(NH2 + H)/Si(100)-(2×1) at one pair per dimer with all NH2 along the same edge of the row, reaction N-H* + Zr(NMe2)4 → N-Zr(NMe2)3* + HNMe2 (first ligand exchange), 1.18 nm² cell | transition-state theory on HSE06-D3(BJ)//r2SCAN+rVV10 (remark: r2SCAN+rVV10 missed its lab check on barriers) | log10 of the rate constant of crossing the barrier in s⁻¹ (from the adsorbed state, 100 °C) 6.8 | log10 of the rate constant of crossing the barrier in s⁻¹ (from the adsorbed state, 200 °C) 7.8 | log10 of the rate constant of crossing the barrier in s⁻¹ (from the adsorbed state, 300 °C) 8.5 | log10 of the rate constant of crossing the barrier in s⁻¹ (from the adsorbed state, 400 °C) 8.9
hydroxylated α-cristobalite SiO2(101) with 4.9 single silanols per nm², reaction O-HfCl3* + tBuOH → O-HfCl2(OtBu)* + HCl (co-reactant's ligand exchange; following O-H* + HfCl4 → O-HfCl3* + HCl; the grafted Hf is bonded to one O and one OH of the surface), 1.63 nm² cell | transition-state theory on HSE06-D3(BJ)//r2SCAN+rVV10 (remark: r2SCAN+rVV10 missed its lab check on barriers; the products lie above the transition state) | log10 of the rate constant of crossing the barrier in s⁻¹ (from the adsorbed state, 100 °C) 2.0 | log10 of the rate constant of crossing the barrier in s⁻¹ (from the adsorbed state, 200 °C) 4.2 | log10 of the rate constant of crossing the barrier in s⁻¹ (from the adsorbed state, 300 °C) 5.6 | log10 of the rate constant of crossing the barrier in s⁻¹ (from the adsorbed state, 400 °C) 6.6
Si0.5Ge0.5(100) with coadsorbed OH (on every dimer Si) and H (on every dimer Ge) in an alternating-side pattern along the row, etch step (*Ge)(*GeH)(*Si)Si(OH) + HF(g) + HF(g) → (*Ge)(*Si)SiF(OH) + *GeH2 + HF(g) (HF breaking the Si-Ge dimer bond, with a second HF as the proton's relay), at the Si that starts bonded to O at 1.66, Si at 2.36, Ge at 2.40 and Ge at 2.46 Å, whose 2.46 Å bond breaks, 1.22 nm² cell | transition-state theory on r2SCAN+rVV10 (remark: this method missed its lab check on barriers; one random arrangement of the alloy) | log10 of the rate constant of crossing the barrier in s⁻¹ (from the adsorbed state, 25 °C) -7.5 | log10 of the rate constant of crossing the barrier in s⁻¹ (from the adsorbed state, 250 °C) 1.0 | log10 of the rate constant of crossing the barrier in s⁻¹ (from the adsorbed state, 600 °C) 5.6